First-principles data

transition-state theory on ωB97M-V//r2SCAN+rVV10 gives bis(ethylbenzene)molybdenum adsorbed on OH-terminated α-cristobalite SiO2(101) (single silanols, 4.9 OH/nm²) (1.63 nm² surface unit cell, gas-phase pressure of 10 Pa) (remark: not checked against measurements) a log10 of the equilibrium fractional coverage by the intact molecule, ignoring reactions (250 °C) of -4.4. transition-state theory on rev-vdW-DF2//r2SCAN+rVV10 gives tetraisopropoxohafnium adsorbed on bare cubic TaN(100), distorted (1.54 nm² cell, gas at 10 Pa) (remark: not checked against measurements; a structure isn't fully relaxed; its electronic state is in doubt; the ideal slab's distortion is peculiar to this cell) a log10 of the equilibrium fractional coverage by the intact molecule, ignoring reactions (250 °C) of 0.0. transition-state theory on r2SCAN+rVV10 predicts that H2 adsorbed on Cu2O(100) with 5.6 bridging OH per nm² (a model of copper's native oxide), carrying the product of O-H* + Ru(acac)2(CO)2 → O-Ru(acac)(CO)2* + Hacac (1.43 nm² surface unit cell, gas-phase pressure of 10 Pa) (remark: not checked against measurements; the precursor's own reaction is doubtful; the reference surface relaxed to a lower form) has a log10 of the equilibrium fractional coverage by the intact molecule, ignoring reactions (250 °C) of -7.2. transition-state theory on optB88-vdW//r2SCAN+rVV10 gives HfCl4 adsorbed on a full inhibitor layer of ethanol (bound by EtOH → C2H5O* + ½ H2; 5.7 per nm²) on bare Ru(0001) surface (1.57 nm² surface unit cell, gas-phase pressure of 10 Pa) (remark: not checked against measurements; it binds more strongly between the inhibitors; with estimated vibrations) a log10 of the equilibrium fractional coverage by the intact molecule, ignoring reactions (250 °C) of -8.9. transition-state theory on optB88-vdW//r2SCAN+rVV10 gives H2 adsorbed on amorphous Ta2O5 at an OH density of 4.7 per nm² on which Mo(C6H6)2 has bound as O-Mo(C6H6)(C6H6·H)* by taking H from a surface O-H* (1.27 nm² surface unit cell, gas-phase pressure of 10 Pa) (remark: not checked against measurements; one patch of a glass that a learned potential made; the slab has a lower form) a log10 of the equilibrium fractional coverage by the intact molecule, ignoring reactions (250 °C) of -7.3. transition-state theory on rev-vdW-DF2//r2SCAN+rVV10 gives bis(ethylcyclopentadienyl)ruthenium adsorbed on a full inhibitor layer of diethyl disulfide (bound by Et2S2 → 2 C2H5S*; 2.8 per nm²) on bare TiN(100) (1.78 nm² cell, gas at 10 Pa) (remark: not checked against measurements; its electronic state is in doubt; with estimated vibrations) a log10 of the equilibrium fractional coverage by the intact molecule, ignoring reactions (250 °C) of -9.9. transition-state theory on r2SCAN+rVV10 gives MoCl5 adsorbed on a full inhibitor layer of aniline (bound by aniline + OH* → C6H6N* + H2O; 3.8 per nm²) on disordered RuO2 on Ru(0001) with an OH density of 3.8 nm⁻² (ruthenium native-oxide model) (1.57 nm² surface unit cell, gas-phase pressure of 10 Pa) (remark: not checked against measurements; one patch of a glass that a learned potential made; the adsorbed precursor is ionized, so this holds only at about one per cell; with estimated vibrations) a log10 of the equilibrium fractional coverage by the intact molecule, ignoring reactions (400 °C) of -5.4. transition-state theory on optB88-vdW//r2SCAN+rVV10 predicts that H2O adsorbed on a full inhibitor layer of butyltrihydroxysilane (bound by Si(nBu)(OH)3 + OH* → SiC4H11O3* + H2O; 4.2 per nm²) on amorphous HfO2 with 6.7 OH per 100 Å² of surface (1.19 nm² surface unit cell, gas-phase pressure of 10 Pa) (remark: r2SCAN+rVV10 missed its lab check on layers' densities and losses; one patch of a glass that a learned potential made; the reference surface relaxed to a lower form) has a log10 of the equilibrium fractional coverage by the intact molecule, ignoring reactions (250 °C) of -4.1.